First-principles data

| crystal | symmetry | case | method | remark | result |
|---|---|---|---|---|---|
| HgZnSn2Sb4 | I-4 | - | r2SCAN+rVV10 | - | modulus of rigidity (G) 23 GPa; Young's modulus E 60 GPa |
| NaTl | Fd-3m | - | r2SCAN meta-GGA | - | bulk modulus B0 24 GPa |
| post-perovskite NaIrO3 | - | - | DFT (PBEsol) | - | volume 11 Å^3/atom |
| La3HgO | Imma | - | r2SCAN+rVV10 | - | magnetization M 0.0 μ_B/atom |
| Na2ZnBr4 | Pnma | - | G₀W₀@r2SCAN | - | calculated QP gap at the G0W0 level 6.66 eV |
| wurtzite-stannite Cu2ZnGeS4 | Pmn2_1 | - | HSE06 with spin-orbit coupling where it matters, averaged at 300 K, over all directions | - | HSE06 mean hole effective mass mh* 0.84 m0 |
| CaHf15O31 | P1 | (011) surface | r2SCAN meta-GGA | - | E_ads(H) on an anion -0.20 eV |
| wurtzite-stannite Cu2HgGeS4 | Pmn2_1 | silver interstitial defect | a hydrogen-like model (on r2SCAN's band mass) | a hydrogen-like estimate | EC − ED 0.01 eV; depth of the deepest CTL from the closest band edge 0.01 eV |
| CuIn3P2Te2 | P-4m2 | - | HSE06 hybrid DFT | - | calculated band gap 0.8 eV |
| HoBiS3 | Pnma | - | r2SCAN+rVV10 | - | volume 23 Å^3/atom |
| Sr8Ga16S31 (20-3) surface | P1 | - | r2SCAN meta-GGA | - | surface energy 0.5 J/m2 |
| NaNdPt4 (100) surface | F-43m | - | r2SCAN+rVV10 | - | surface energy 1.7 J/m2 |
| Mg2CdZn2Te5 | I-4m2 | - | HSE06 hybrid DFT | - | calculated Eg^dir 2.33 eV; calculated band gap in the presence of spin-orbit coupling 2.04 eV |
| Sc8N5 | R-3m | - | r2SCAN+rVV10 | - | calculated density 3.80 g/cm³; energy relative to competing phases 30 meV atom⁻¹; E_coh 6.16 eV/atom; D(EF) 0.48 per eV per atom |
| In2W3O12 | Pbcn | - | DFT (PBEsol) | - | formation energy per atom -2.0 eV/atom |
| MgIn2Te4 | I-4 | neutral tellurium-site vacancy, Te-rich | r2SCAN+rVV10 | - | E_form 2.1 eV |
| ScPtGa (210) surface | Pnma | - | the study of adsorption in BEEF-vdW (on RPBE's structures) | - | σ_BEEF-vdW(ΔE_ads(H)) 0.08 eV; σ(E_ads) of CH3 from the BEEF-vdW ensemble 0.13 eV; BEEF-vdW error estimate for the adsorption energy of H relative to that of CH3 0.08 eV |
| Ag2MgSiSe4 | Pc | - | HSE06 hybrid DFT | - | calculated Eg^dir 2.37 eV |
| MgTa2O6 | P4_2/mnm | - | DD-r2SCANH with spin-orbit coupling | - | energy by which the lowest direct gap exceeds the band gap with the DD-r2SCANH functional 0.04 eV |
| SnGe3 | P-4m2 | - | r2SCAN meta-GGA | - | relative area of the {001} form in the equilibrium morphology 0.0 % |
| Mg2Sn2As3P (30-1) surface | C2 | - | r2SCAN+rVV10 | - | surface energy 0.8 J/m2 |
| CoAuSn2 | P-3m1 | - | RPBE | on (10−10) | double-layer capacitance (RPBE) 18.7 μF/cm²; E_pzc from RPBE -0.48 V |
| Cd2SnSiAs4 (100) surface | I-4 | - | r2SCAN+rVV10 | - | surface energy 0.8 J/m2 |
| Gd16Bi15SbO48 | R3 | - | r2SCAN meta-GGA | - | calculated band gap 3.1 eV |
| RuIn7Ga8Sb16 | I-42m | - | r2SCAN+rVV10 | - | formation energy per atom -0.1 eV/atom |
| RuSi2 (110) surface | Cmce | - | r2SCAN meta-GGA | on (110), C next to Si, H to Ru | E_ads(dissociated CH4, adjacent fragments, r2SCAN) 0.08 eV |
| Cu2ZrSeS2 | C2/m | - | DD-r2SCANH with spin-orbit coupling | - | energy by which the lowest direct gap exceeds the band gap with the DD-r2SCANH functional 0.29 eV |
| LaRh4Bi12 | Im-3 | - | r2SCAN+rVV10 | - | calculated density 11.00 g/cm³; energy relative to competing phases 34 meV atom⁻¹; E_coh 3.70 eV/atom; D(EF) 0.56 per eV per atom |
| Ba3WN4 | Pbca | - | r2SCAN meta-GGA | - | volume 22 Å^3/atom |
| CaB2C6 | P6/mmm | - | r2SCAN meta-GGA | - | formation energy per atom -0.2 eV/atom |
| ScSiS3 | P-31m | - | r2SCAN meta-GGA | - | bulk modulus B0 24 GPa |
| Ac2BiTe | Pmmn | - | r2SCAN meta-GGA | - | formation energy per atom -1.6 eV/atom |